Calculations on Sr4Sc4InGa3 in I4mm, tetragonal with PET-MAD-S 1.6 (machine-learned potential) yield a compression modulus of 45 GPa. With r2SCAN+D4, we obtain for CaThI6 in C2/m, monoclinic a calculated band-gap energy of 3.06 eV.